Calculated properties

| Compound | Space group | System | measured | Functional | Theoretical direct band gap [eV] |
|---|---|---|---|---|---|
| yttrium sulfide | Fddd | on the lattice of Sc2S3 | unstrained Y2S3 (monoclinic, P21/m): band gap = 2.58 eV | GGA-PBEsol | 0.633 |
| calcium platinum selenide Ca2PtSe | P4/mmm | - | - | MS2 | 1.059 |
| B3NP2 | Imm2 | +3% uniaxial strain along [010], other dimensions held | - | r²SCAN | 1.198 |
| InAl2P2Bi | Cm | on the lattice of InAl2P2Sb | - | r²SCAN | 0.963 |
| barium magnesium antimonide Ba2MgSb2 | Cmc21 | - | - | DD-r²SCANH | 1.792 |
| Cd6S5Te | Cm | - | - | HISS | 1.503 |
| CdI2-type SiS2 | P-3m1 | +0.5% uniaxial strain along [11-20] | - | LDA | 1.841 |
| MgCaO2 | R-3m | -2.4% biaxial strain in the (0001) plane | - | r²SCAN+D3(BJ) | 5.576 |